r2SCAN molecular dynamics run on monolayer of MoS2, one impact of a neutral 25 eV Kr atom, incident along the normal, on a line that passes 1.44 Å from S at the top and 1.89 Å from S at the top, slab at 0 K (remark: not checked against measurements; one trajectory, not a mean) finished: kinetic energy of the reflected Kr = 8.39 eV, share of its energy that the reflected Kr keeps = 33.5 %, exit angle of the reflected Kr (from the normal) = 13 degrees, scattering angle of the reflected Kr (from its incident direction) = 167 degrees